## tetragonal P42/nmc Hf0.5Zr0.5O2 co-doped with Y on 3.12% of cation sites and H on 1.56% of anion sites, stress-free, Zr16Hf15YO63H SQS supercell, one configuration
HSE06 on r2SCAN+rVV10 geometries results
remark: not checked against measurements
highest filled level relative to the polar Pca21 phase's (aligned at the anions): 0.05 eV
lowest empty level relative to the polar Pca21 phase's (aligned at the anions): 0.09 eV

## antipolar orthorhombic (Pbca) ZrO2 with Se on 6.25% of the anion sites, unstrained Zr32O60Se4 supercell
HSE06 on r2SCAN+rVV10 geometries results
remark: not checked against measurements
highest filled level relative to the polar Pca21 phase's (aligned at the anions): 0.11 eV
lowest empty level relative to the polar Pca21 phase's (aligned at the anions): -0.12 eV

## antipolar orthorhombic (Pbca) ZrO2 with Si on 3.12% of the cation sites and Ti on 3.12% of the cation sites, stress-free, one quasi-random Zr30SiTiO64 cell
HSE06 on r2SCAN+rVV10 geometries results
remark: not checked against measurements; the polar phase is strongly distorted
highest filled level relative to the polar Pca21 phase's (aligned at the anions): 0.07 eV
lowest empty level relative to the polar Pca21 phase's (aligned at the anions): -0.19 eV

## monoclinic HfO2, space group P21/c, with Al on 3.12% and P on 3.12% of cation sites, stress-free, Hf30AlPO64 SQS supercell, one configuration
HSE06 on r2SCAN+rVV10 geometries results
remark: not checked against measurements; a more distorted form of the stress-free polar phase is lower
highest filled level relative to the polar Pca21 phase's (aligned at the anions): 0.01 eV
lowest empty level relative to the polar Pca21 phase's (aligned at the anions): -0.19 eV

## non-polar orthorhombic (Pbcn) HfO2 with Cr on 12.5% of the cation sites and compensating vacancies on 3.12% of the O sites, stress-free, one quasi-random Hf28Cr4O62 cell
HSE06 on r2SCAN+rVV10 geometries results
remark: not checked against measurements
highest filled level relative to the polar Pca21 phase's (aligned at the anions): -0.22 eV
lowest empty level relative to the polar Pca21 phase's (aligned at the anions): -0.55 eV

## monoclinic (P21/c) HfO2 with Ca on 3.12% of the cation sites and Nb on 6.25% of the cation sites, stress-free, one quasi-random Hf29Nb2CaO64 cell
HSE06 on r2SCAN+rVV10 geometries results
remark: not checked against measurements
highest filled level relative to the polar Pca21 phase's (aligned at the anions): 0.00 eV
lowest empty level relative to the polar Pca21 phase's (aligned at the anions): -0.03 eV

## terbium-doped tetragonal HfO2 (space group P42/nmc) with Tb on 12.5% of its cation sites and compensating vacancies on 3.12% of its O sites, stress-free, Hf28Tb4O62 SQS supercell, one configuration
HSE06 on r2SCAN+rVV10 geometries results
remark: not checked against measurements; the tetragonal cell is distorted, and is tetragonal only on average; 4f levels left out
highest filled level relative to the polar Pca21 phase's (aligned at the anions): 0.03 eV
lowest empty level relative to the polar Pca21 phase's (aligned at the anions): 0.62 eV

## germanium-doped Hf0.25Zr0.75O2, monoclinic P21/c polymorph, 3.12% cation-site doping, stress-free, Zr24Hf7GeO64 SQS supercell, one configuration
HSE06 on r2SCAN+rVV10 geometries results
remark: not checked against measurements
highest filled level relative to the polar Pca21 phase's (aligned at the anions): 0.05 eV
lowest empty level relative to the polar Pca21 phase's (aligned at the anions): -0.26 eV